{"compound": "initially bare RuAl(110), after adsorbing 16.0 N per nm²", "system": "reaction N(g) → N(surface), 1.00 nm² cell", "method": "r2SCAN+rVV10", "remark": "this method missed its lab check; a rebuilt layer, which a real surface needn't reach; r2SCAN+rVV10's magnetism here may be an artefact", "mean reaction energy (from zero up to this coverage) [eV]": -5.33}
{"compound": "O-modified H:Si0.5Ge0.5(100)-(2×1) (1.6 O adsorbed per nm², initially one H per dimer atom)", "system": "reaction 1/2 O2(g) → O(surface), surface area of 1.23 nm² per cell", "method": "HSE06//r2SCAN+rVV10", "remark": "r2SCAN+rVV10 missed its lab check on metals; a rebuilt layer, which a real surface needn't reach; one random arrangement of the alloy", "mean reaction energy (from zero up to this coverage) [eV]": -3.49, "mean reaction energy (from 0.8 per nm² up to this coverage) [eV]": -3.56}
{"compound": "I-exchanged Si(111):H (one H per top Si atom) with 7.8 H per nm² converted to I", "system": "reaction H(surface) + HI(g) → I(surface) + H2(g), surface area of 1.15 nm² per cell", "method": "r2SCAN+rVV10", "remark": "this method missed its lab check on metals", "mean reaction energy (from zero up to this coverage) [eV]": -0.68, "mean reaction energy (from 5.2 per nm² up to this coverage) [eV]": -0.34}
{"compound": "anatase TiO2(001) bearing 4.7 terminal OH groups per nm², after uptake of 3.1 HF per nm²", "system": "reaction HF(g) → HF(surface, split or whole), surface area of 1.28 nm² per cell", "method": "RPBE//r2SCAN+rVV10", "remark": "not checked against measurements", "mean reaction energy (from zero up to this coverage) [eV]": -0.78, "mean reaction energy (from 1.6 per nm² up to this coverage) [eV]": -0.95}
{"compound": "initially bare bixbyite In2O3(111), after replacing 5.1 O per nm² by 2 F each", "system": "reaction O(surface) + 2 HF(g) → 2 F(surface) + H2O(g), 1.78 nm² cell", "method": "RPBE//r2SCAN+rVV10", "remark": "not checked against measurements; a rebuilt layer, which a real surface needn't reach", "mean reaction energy (from zero up to this coverage) [eV]": -1.10, "mean reaction energy (from 3.4 per nm² up to this coverage) [eV]": -0.77}
{"compound": "initially bare InP(110), after adsorbing 10.9 F per nm²", "system": "reaction F(g) → F(surface), 1.47 nm² cell", "method": "HSE06//r2SCAN+rVV10", "remark": "r2SCAN+rVV10 missed its lab check on metals; a rebuilt layer, which a real surface needn't reach", "mean reaction energy (from zero up to this coverage) [eV]": -4.14}
{"compound": "initially clean NiSi(010) (Pnma setting, b the shortest axis) after adsorption of 3.5 I/nm²", "system": "reaction HI(g) → I(surface) + 1/2 H2(g), surface area of 1.13 nm² per cell", "method": "r2SCAN+rVV10", "remark": "not checked against measurements; a rebuilt layer, which a real surface needn't reach; the starting surface has a lower form", "mean reaction energy (from zero up to this coverage) [eV]": -1.68}
{"compound": "F-covered Cu(110) at a coverage of 2.8 F atoms/nm², starting from the clean surface", "system": "reaction HF(g) → F(surface) + 1/2 H2(g), surface area of 0.72 nm² per cell", "method": "RPBE//r2SCAN+rVV10", "remark": "r2SCAN+rVV10 missed its lab check", "mean reaction energy (from zero up to this coverage) [eV]": -0.17}
{"compound": "rearranged form of amorphous Si3N4 with F and NH, after replacing 0.9 N per nm² by 3 F each", "system": "reaction N(surface) + 3 HF(g) → 3 F(surface) + NH3(g), surface area of 1.16 nm² per cell", "method": "HSE06//r2SCAN+rVV10", "remark": "not checked against measurements; its edge-sharing tetrahedra may be unusually reactive; one patch of a glass that a learned potential made", "mean reaction energy (from zero up to this coverage) [eV]": -4.23}
{"compound": "N-covered Al(111) at a coverage of 10.9 N atoms/nm², starting from the clean surface", "system": "reaction N(g) → N(surface), surface area of 0.83 nm² per cell", "method": "RPBE//r2SCAN+rVV10", "remark": "r2SCAN+rVV10 missed its lab check; a rebuilt layer, which a real surface needn't reach", "mean reaction energy (from zero up to this coverage) [eV]": -6.36}
{"compound": "initially bare α-quartz SiO2(0001), closed by siloxane bridges, after replacing 0.7 O per nm² by 2 Cl each", "system": "reaction O(surface) + 2 HCl(g) → 2 Cl(surface) + H2O(g), 1.44 nm² cell", "method": "r2SCAN+rVV10", "remark": "not checked against measurements", "mean reaction energy (from zero up to this coverage) [eV]": 0.29}
{"compound": "hydroxylated (001)-oriented monoclinic HfO2 with 7.6 bridging OH nm⁻², plus 5.7 adsorbed HCl nm⁻²", "system": "reaction HCl(g) → HCl(surface, split or whole), surface area of 1.05 nm² per cell", "method": "RPBE//r2SCAN+rVV10", "remark": "not checked against measurements; a rebuilt layer, which a real surface needn't reach", "mean reaction energy (from zero up to this coverage) [eV]": -0.40, "mean reaction energy (from 3.8 per nm² up to this coverage) [eV]": 0.19}